compound & symmetry & system & lab value & functional & remark & result \\
\hline
double perovskite Sr2AlTaO6 & - & Ga substitutional on Al (GaAl), 1 out of 4 & - & r2SCAN+rVV10 & - & theoretical width of the largest electronic gap close to EF 4.199 eV; theoretical E_gap (HOMO-LUMO) 4.199 eV \\
hexagonal CaHSBr & P63mc & Cl substitutional on Br (ClBr), 1 out of 18 & - & B3LYP & - & theoretical width of the largest electronic gap close to EF 5.564 eV; theoretical E_gap (HOMO-LUMO) 5.564 eV \\
orthorhombic ScIn2Al2N5 & Imm2 & B substitutional on Al (BAl), 1 out of 10 & - & hybrid DFT (HSE06) & doubtful: the cell isn't fully relaxed & theoretical width of the largest electronic gap close to EF 2.728 eV; theoretical E_gap (HOMO-LUMO) 2.728 eV \\
rhombohedral LiNbO3 & R3c & Ga substitutional on Li (GaLi), 1 out of 8 & undoped LiNbO3 (R3c): band gap = 4.0 eV (approximate value) & DFT (PBEsol) & doubtful: the moment doesn't fit the electron count, so bands are partly filled on this k-mesh & theoretical width of the largest electronic gap close to EF 2.982 eV; theoretical E_gap (HOMO-LUMO) 0.000 eV \\
Mg3BN3 & P63/mmc & Nb substituting for Mg (3-fold site), 1 in 24 & - & hybrid DFT (HSE06) & doubtful: the moment doesn't fit the electron count, so bands are partly filled on this k-mesh & theoretical width of the largest electronic gap close to EF 1.423 eV; theoretical E_gap (HOMO-LUMO) 0.000 eV; total spin moment ms of the cell 2 μB; largest local magnetic moment (spin contribution) 0.932 μB \\
InGa6As7 & I-4m2 & neutral As vacancy (site 2 of 4), 28-atom cell & - & DFT (r2SCAN) & - & theoretical width of the largest electronic gap close to EF 0.433 eV; theoretical E_gap (HOMO-LUMO) 0.000 eV \\
Na4FeO3 & Cc & neutral H interstitial, 48-atom cell & - & hybrid DFT (HSE06) & doubtful & theoretical width of the largest electronic gap close to EF 1.173 eV \\
monoclinic Bi2GeO5 & Cm & As substitutional on O (AsO) (site 3 of 4), 1 out of 20 & Bi2GeO5 (orthorhombic, Cmc21): optical gap = 3.35 eV (powder, nanostructure, from absorption edge near 370 nm, nanosheet microflowers, UV-vis diffuse reflectance) & hybrid DFT (HSE06) & doubtful & theoretical width of the largest electronic gap close to EF 1.018 eV \\